DFT results

r2SCAN meta-GGA predicts that Ru5Ni2 (R-3m) has an enthalpy of formation of 0.17 eV atom⁻¹.

BEEF-vdW gives Ti3Ga2N (P4132) an enthalpy of formation of -0.87 eV atom⁻¹.

GAM predicts that Pb8Cd2Te3SSe6 (Pm) (remark: doubtful: it includes the strain energy of another functional's geometry) has an enthalpy of formation of -0.28 eV atom⁻¹.

DFT (PBEsol) predicts that PdAu3In3Sn3 (P3m1) has an enthalpy of formation of -0.28 eV atom⁻¹.

DFT (PBEsol) gives IrCo3Te8 (C2/m) (remark: doubtful: it includes the strain energy of another functional's geometry) an enthalpy of formation of -0.13 eV atom⁻¹.

r2SCAN+SOC gives Hf2TaMoSi2 (Pmn21) (remark: doubtful: it includes the strain energy of another functional's geometry) an enthalpy of formation of -0.78 eV atom⁻¹.

DFT (PBEsol) gives K2Pb2Ge2O7 (P-3) an enthalpy of formation of -1.63 eV atom⁻¹.

HSE06 hybrid DFT predicts that PtSeTe (P21/m) (remark: doubtful: it includes the strain energy of another functional's geometry) has an enthalpy of formation of -0.46 eV atom⁻¹.

DFT (PBEsol) gives SnGe3STe2Se (P1) an enthalpy of formation of -0.21 eV atom⁻¹.

BEEF-vdW predicts that Sn2Si4CGe5 (R3) (remark: doubtful: it includes the strain energy of another functional's geometry) has an enthalpy of formation of 0.27 eV atom⁻¹.

r2SCAN meta-GGA gives BaMgAl2Si (Imm2) an enthalpy of formation of -0.30 eV atom⁻¹.

rev-vdW-DF2 gives CaMgS2 (Cmcm) (remark: doubtful: it includes the strain energy of another functional's geometry) an enthalpy of formation of -1.86 eV atom⁻¹.